DFT results

crystal & symmetry & experimental value & theory & remark & result \\
\hline
F-43m ZnSe(110) on top of I-42d CuGaSe$_{2}$(101), fit 2 & - & the interface of ZnSe with CuGaSe2 (chalcopyrite): valence band offset 0.6 eV (in size, XPS) & r2SCAN+rVV10 with HSE06 band edges & - & valence offset (film less substrate) -0.574 eV; conduction offset (film less substrate) 0.404 eV \\
P6$_{3}$/mmc MoS$_{2}$(0001)/Pnma YScO$_{3}$(110) & - & - & r2SCAN+rVV10 & - & work of separation 0.397 J/m²; shortest distance across 3.01 Å; interface dipole 0.366 eV \\
Fm-3m Ag(100) on Pm-3m BaZrO3(100) & - & - & r2SCAN+rVV10 & this method failed a lab check: work of separation & work of separation 1.11 J/m² \\
Fm-3m Co$_{2}$FeGa(111)/P-3m1 BaMg$_{2}$As$_{2}$(0001) & - & - & r2SCAN+rVV10 & - & shortest distance across 2.41 Å; interface dipole 1.11 eV \\
I4/mmm BaO$_{2}$(001)/C2/m Ga$_{2}$O$_{3}$(100) & - & - & r2SCAN+rVV10 & - & work of separation 0.486 J/m²; shortest distance across 2.22 Å; interface dipole -0.702 eV \\
Fm-3m YSb(100)/Fm-3m TiC(100) & - & - & r2SCAN+rVV10 & - & work of separation 1.38 J/m²; shortest distance across 2.28 Å; contact potential -0.477 eV \\
Ge/Si on Si0.5Ge0.5(001) & - & the interface of Si with Ge: conduction band offset 0.15 eV (in size, electron affinity difference from n-n heterojunction barriers, current density), valence band offset 0.2 eV (Ge's edge is the higher, (111) face, thin Ge overlayer on (111) Si, varies with sample preparation, probably not pseudomorphic, photoemission spectroscopy) & HSE06 + SOC & - & electron barrier from the first layer into the second -0.674 eV; hole barrier from the first layer into the second 0.785 eV; calculated first layer's gap 0.681 eV; calculated second layer's gap 0.793 eV \\
P-4m2 AlGaAs$_{2}$(112) [zincblende (110)] on top of Pm-3m BaSnO$_{3}$(110), fit 4 & - & - & r2SCAN+rVV10 with HSE06 band edges & - & valence offset (film less substrate) 3.02 eV; conduction offset (film less substrate) 2.19 eV \\
R-3m Ti$_{8}$C$_{5}$(0001)/R-3m Bi$_{2}$Se$_{3}$(0001) & - & - & r2SCAN+rVV10 & this method failed a lab check: work of separation & work of separation 3.02 J/m² \\
Ag on AlAs(110) & - & - & r2SCAN & - & interface energy 1.00 J/m² \\
Fm-3m Ir(100)/Fd-3m La$_{2}$Sn$_{2}$O$_{7}$(100) stack & - & - & r2SCAN+rVV10 with HSE06 band edges & this method failed a lab check: a barrier's change between two metals on one substrate & electron barrier 0.653 eV; hole barrier 3.79 eV \\
Fm-3m Al(100)/P6/mmm NbAu$_{2}$(11-20), fit 3 & - & - & r2SCAN+rVV10 & - & work of separation 3.47 J/m²; shortest distance across 2.47 Å; contact potential -0.700 eV \\
chalcopyrite BeGeAs$_{2}$ & - & - & r2SCAN & - & bulk modulus 77 GPa \\
I4/m Ba2CaWO6(001) on P42/nmc HfO2(001) & - & - & r2SCAN+rVV10 with HSE06 band edges & - & valence offset (film less substrate) 0.977 eV; conduction offset (film less substrate) -1.08 eV \\
caesium aluminate & Fd-3m & - & r2SCAN & - & formation energy -2.77 eV/atom \\
R-3m Bi$_{2}$Te$_{2}$Se(0001) on top of P4$_{1}$2$_{1}$2 TeO$_{2}$(110) & - & - & r2SCAN+rVV10 with HSE06 band edges & - & valence offset (film less substrate) 0.501 eV; conduction offset (film less substrate) -3.33 eV \\